DFT results

| Compound | Symmetry | Case | Method | Remark | Surface formation energy [J/m2] |
|---|---|---|---|---|---|
| orthorhombic VIn2O5 (101) | No. 62 | - | r2SCAN meta-GGA | - | 0.8 |
| orthorhombic Al2MgSiN4 (110) | No. 31 | - | r2SCAN+rVV10 | - | 2.3 |
| AgZn3InS5 | P1 | (01-1) surface | r2SCAN meta-GGA | - | 0.5 |
| orthorhombic MoYN3 (001) | No. 33 | - | r2SCAN+rVV10 | may be polar | 1.9 |
| orthorhombic CrVB2 (113) | No. 38 | NM calculation | r2SCAN meta-GGA | - | 3.7 |
| tetragonal Al4Mg8La (310) | No. 139 | - | r2SCAN meta-GGA | - | 0.9 |
| monoclinic MoLi5O5 (22-3) | No. 12 | - | r2SCAN meta-GGA | - | 0.7 |
| monoclinic Pt8PdTc2 (601) | No. 12 | - | r2SCAN meta-GGA | - | 2.2 |